Calculated properties

DD-PBE0 on HSE06 geometries run on ordered Hf0.5Zr0.5O2 in No. 7, aluminum at the hafnium position, polar orthorhombic phase, Hf and Zr in alternate (001) planes, charge +1, spin 1, about C1 symmetry, nucleus: Zr with 7 O at 2.04 to 2.29 Å, 3.8 Å from the atom with the most spin (remark: a lower, rearranged state exists) finished: ⁹¹Zr quadrupole coupling constant C_Q = -16.6 MHz, ∫(ρ↑ − ρ↓) dV over the atom's Voronoi cell = -0.008 electrons
DD-PBE0 on HSE06 geometries run on monoclinic ZrO2 in P21/c, Fe on Zr's site, charge 0, spin 2, about C1 symmetry, nucleus: Zr with 7 O at 2.04 to 2.27 Å, 3.15 Å from the atom with the most spin (remark: not checked against measurements; the ground state is unsure) finished: ⁹¹Zr quadrupole coupling constant C_Q = -21.8 MHz
HSE06 run on ZrSiO4 in I41/amd, vacancy of Si, charge -3, spin 1/2, about Cs symmetry, nucleus: Zr with 8 O at 1.91 to 2.37 Å, 4.52 Å from the atom with the most spin (remark: this charge is never the stable one; the sign means little, as η is near 1) finished: ⁹¹Zr quadrupole coupling constant C_Q = -43.8 MHz, η_Q = 0.99